First-principles data

| Formula | Symmetry | Method | Result |
|---|---|---|---|
| Co5Ir | Amm2 | r²SCAN | abs(m_spin) on Ir (SOC) 0.59 μ_B; spin contribution to the total magnetic moment with SOC 9.66 μB per formula unit |
| MgNi₆Sb | Pmm2 | r²SCAN | abs(m_spin) on Ni (SOC) 0.24 μ_B |
| Np₃O₁₂Rb₂Ru | R3̄m | r²SCAN | abs(m_spin) on Np (SOC) 0.94 μ_B; abs(m_spin) on Ru (SOC) 1.11 μ_B; spin contribution to the total magnetic moment with SOC 2.95 μB per formula unit |
| Ni₄Pt₅Zn | P4/mmm | r²SCAN | abs(m_spin) on Ni (SOC) 0.96 μ_B; spin contribution to the total magnetic moment with SOC 5.08 μB per formula unit |
| MgNpO₆Ra₂ | Fm3̄m | r²SCAN | abs(m_spin) on Np (SOC) 0.95 μ_B |
| Au₃FePd₂ | P1̄ | r²SCAN | abs(m_spin) on Fe (SOC) 3.45 μ_B; abs(m_spin) on Pd (SOC) 0.14 μ_B |
| Pt₉VZr₂ | P4/mmm | r²SCAN | abs(m_spin) on V (SOC) 1.74 μ_B; spin contribution to the total magnetic moment with SOC 1.64 μB per formula unit |
| Mn3Rh4Sn | I4/mmm | r²SCAN | abs(m_spin) on Mn (SOC) 3.92 μ_B; abs(m_spin) on Rh (SOC) 0.47 μ_B; spin contribution to the total magnetic moment with SOC 13.58 μB per formula unit |
| Br₉Cs₃NpTl₂ | P3̄m1 | r2SCAN+rVV10 | abs(m_spin) on Np (SOC) 2.86 μ_B |
| Ni₃O₈SbZn₂ | R3̄m | r2SCAN+U | abs(m_spin) on Ni (SOC) 1.53 μ_B |
| CmI₂Cl | C2/m | r2SCAN+rVV10 | magnitude of the Cm spin magnetic moment with spin-orbit coupling 6.50 μ_B |
| Co₃Se₂Sn₂ | R3̄m | r²SCAN | abs(m_spin) on Co (SOC) 0.45 μ_B; spin contribution to the total magnetic moment with SOC 1.00 μB per formula unit |
| KNpRhS₃ | Cmcm | r²SCAN | abs(m_spin) on Np (SOC) 2.87 μ_B |
| Cl₂O₁₁Pu₂Te₄ | P1̄ | r²SCAN | abs(m_spin) on Pu (SOC) 3.33 μ_B; spin contribution to the total magnetic moment with SOC 7.68 μB per formula unit |
| Cl₃HgV | P1̄ | r2SCAN+U+rVV10 | abs(m_spin) on V (SOC) 1.93 μ_B; spin contribution to the total magnetic moment with SOC 2.20 μB per formula unit |
| CrPuO3 | Pnma | r2SCAN+U | abs(m_spin) on Cr (SOC) 2.36 μ_B; abs(m_spin) on Pu (SOC) 4.27 μ_B |
| CuAu2F8 | P21/c | r2SCAN+U | abs(m_spin) on Cu (SOC) 0.80 μ_B; spin contribution to the total magnetic moment with SOC 1.00 μB per formula unit |
| BaCuO₅Os | C2/c | r2SCAN+U | abs(m_spin) on Os (SOC) 0.21 μ_B |
| Am₂FrO₁₀Ta₃ | P4/mmm | r²SCAN | abs(m_spin) on Am (SOC) 6.00 μ_B |
| NiPd₅Pt₆ | Immm | r²SCAN | abs(m_spin) on Ni (SOC) 1.16 μ_B; abs(m_spin) on Pd (SOC) 0.15 μ_B; abs(m_spin) on Pt (SOC) 0.21 μ_B; spin contribution to the total magnetic moment with SOC 3.04 μB per formula unit |
| AlFe₂W | P4/mmm | r²SCAN | abs(m_spin) on Fe (SOC) 2.48 μ_B |
| K2InTiI6 | P1 | r2SCAN+U+rVV10 | abs(m_spin) on Ti (SOC) 0.99 μ_B |
| AgF₆Pu | R3̄ | r²SCAN | abs(m_spin) on Pu (SOC) 2.61 μ_B; spin contribution to the total magnetic moment with SOC 2.84 μB per formula unit |
| IrNi₂PtRh₄ | P4/mmm | r²SCAN | abs(m_spin) on Ni (SOC) 0.90 μ_B; abs(m_spin) on Rh (SOC) 0.35 μ_B; abs(m_spin) on Ir (SOC) 0.29 μ_B; abs(m_spin) on Pt (SOC) 0.20 μ_B; spin contribution to the total magnetic moment with SOC 3.52 μB per formula unit |